## MgO2Zn [Pmc2_1, orthorhombic], rhenium on the magnesium site (Re_Mg), an ordered alloy
DFT-r2SCAN results
rhenium Bader net charge at a total defect charge of +4: 2.72 e
rhenium Bader net charge at a total defect charge of +3: 2.43 e
rhenium Bader net charge at a total defect charge of 0: 1.41 e